First-principles data

the dissociative (e,2e) ionization of gas-phase Co(SiH3)(CO)2 to SiH3⁺ and neutral Co(CO)2 was studied in B2GP-PLYP-D3(BJ)//ωB97X-D3(BJ) (remark: not checked against measurements; the double hybrid and the other functionals disagree; a ground state's spin is unsure; spin-contaminated), where its thermochemical threshold at 0 K equals 9.04 eV.
Within PBE0-D3(BJ)//ωB97X-D3(BJ), dissociative electron ionisation of an isolated TiF(NH2) molecule into TiF⁺, neutral NH2 and 2 outgoing electrons (remark: not checked against measurements) is found to have a thermochemical threshold at 0 K of 10.91 eV.
the gas-phase dissociative ionization e⁻ + MoCl5(NMe3) → MoCl5 + NMe3⁺ + 2 e⁻ was studied in PBE0-D3(BJ)//ωB97X-D3(BJ) (remark: not checked against measurements), where its thermochemical threshold at 0 K equals 8.42 eV.
Within B2GP-PLYP-D3(BJ)//ωB97X-D3(BJ), the gas-phase dissociative ionization e⁻ + Ta(OMe)5 → Ta(OMe)4⁺ + OCH3 + 2 e⁻ (remark: not checked against measurements) is found to have a thermochemical threshold at 0 K of 8.87 eV.
Within PBE0-D3(BJ)//ωB97X-D3(BJ), the reaction SiF2(g) + e⁻ → SiF⁺(g) + F(g) + 2e⁻ (remark: not checked against measurements) is found to have a thermochemical threshold at 0 K of 13.92 eV.
the gas-phase dissociative electron attachment e⁻ + ZrEt → Zr + C2H5⁻ was studied in r²SCAN-D4//ωB97X-D3(BJ) (remark: not checked against measurements; a ground state's spin is unsure; an atom's spin-orbit lowering may be too small), where its thermochemical threshold at 0 K equals 2.83 eV.
Within CCSD(T)//ωB97X-D3(BJ), dissociative electron ionisation of an isolated NiOI molecule giving neutral NiI, O⁺ and 2 outgoing electrons (remark: not checked against measurements) is found to have a thermochemical threshold at 0 K of 16.77 eV.
the gas-phase dissociative ionization e⁻ + Nb(O)Me → NbMe + O⁺ + 2 e⁻ was studied in CCSD(T)//ωB97X-D3(BJ) (remark: not checked against measurements; a large triples correction), where its thermochemical threshold at 0 K equals 21.26 eV.
Within CCSD(T)//ωB97X-D3(BJ), the gas-phase ion-pair formation e⁻ + AlMeCl2 → AlMeCl⁺ + Cl⁻ + e⁻ (remark: not checked against measurements) is found to have a thermochemical threshold at 0 K of 8.54 eV.
dissociative electron attachment to gas-phase FNO yielding NF⁻ + O was studied in PBE0-D3(BJ)//ωB97X-D3(BJ) (remark: not checked against measurements), where its thermochemical threshold at 0 K equals 5.52 eV.
dissociative electron attachment to gas-phase WOF4(AsH3) yielding O⁻ and WF4(AsH3) was studied in r²SCAN-D4//ωB97X-D3(BJ) (remark: not checked against measurements), where its thermochemical threshold at 0 K equals 6.02 eV.
Within ωB97M-V//ωB97X-D3(BJ), the gas-phase dissociative ionization e⁻ + WO2(NMe2) → WO2 + NMe2⁺ + 2 e⁻ (remark: not checked against measurements; spin-contaminated; a ground state's spin is unsure; the ion is taken intact, though it has a lower isomer) is found to have a thermochemical threshold at 0 K of 13.13 eV.
Within CCSD(T)//ωB97X-D3(BJ), the gas-phase dissociative electron attachment e⁻ + Mo(OMe)3 → Mo(OMe)2 + OCH3⁻ (remark: not checked against measurements; a ground state's spin is unsure) is found to have a thermochemical threshold at 0 K of 2.43 eV.
the gas-phase dissociative ionization e⁻ + GeHMe2Cl → GeHMe2 + Cl⁺ + 2 e⁻ was studied in PBE0-D3(BJ)//ωB97X-D3(BJ) (remark: not checked against measurements), where its thermochemical threshold at 0 K equals 17.31 eV.
Within CCSD(T)//ωB97X-D3(BJ), the gas-phase dissociative electron attachment e⁻ + MoO2Br → MoOBr + O⁻ (remark: not checked against measurements; some of this molecule's thresholds have a large triples correction) is found to have a thermochemical threshold at 0 K of 4.94 eV.
Within B2GP-PLYP-D3(BJ)//ωB97X-D3(BJ), the gas-phase ion-pair formation e⁻ + AlBr3(PMe3) → AlBr3⁻ + PMe3⁺ + e⁻ (remark: not checked against measurements) is found to have a thermochemical threshold at 0 K of 7.87 eV.
dissociative electron capture by SbCl yielding Sb⁻ + Cl in the gas phase was studied in CCSD(T)//ωB97X-D3(BJ) (remark: not checked against measurements), where its thermochemical threshold at 0 K equals 2.00 eV.
Within ωB97M-V//ωB97X-D3(BJ), the gas-phase DEA channel AcOH + e⁻ → CH3CO + OH⁻ (parent molecule: acetic acid) (remark: not checked against measurements) is found to have a thermochemical threshold at 0 K of 2.95 eV.
the gas-phase dissociative ionization e⁻ + Mo(NtBu)2(NH2)2 → Mo(NtBu)2(NH2)⁺ + NH2 + 2 e⁻ was studied in PBE0-D3(BJ)//ωB97X-D3(BJ) (remark: not checked against measurements), where its thermochemical threshold at 0 K equals 10.10 eV.
Within ωB97M-V//ωB97X-D3(BJ), the gas-phase dissociative electron attachment e⁻ + SiH3Et → SiH2Et + H⁻ (remark: not checked against measurements) is found to have a thermochemical threshold at 0 K of 3.20 eV.
Within r²SCAN-D4//ωB97X-D3(BJ), the gas-phase dissociative electron attachment e⁻ + CFBr3 → CBr3 + F⁻ (remark: not checked against measurements) is found to have a thermochemical threshold at 0 K of 1.03 eV.
the gas-phase dissociative ionization e⁻ + SnMe3(OAc) → SnMe3⁺ + OAc + 2 e⁻ was studied in ωB97M-V//ωB97X-D3(BJ) (remark: not checked against measurements), where its thermochemical threshold at 0 K equals 10.52 eV.
the gas-phase ion-pair formation e⁻ + Ir(allyl)2 → Ir(allyl)⁺ + allyl⁻ + e⁻ was studied in r²SCAN-D4//ωB97X-D3(BJ) (remark: not checked against measurements), where its thermochemical threshold at 0 K equals 10.29 eV.
dissociative electron attachment to gas-phase InCl3(PH3) yielding Cl⁻ and InCl2(PH3) was studied in CCSD(T)//ωB97X-D3(BJ) (remark: not checked against measurements), where its thermochemical threshold at 0 K equals 0.42 eV.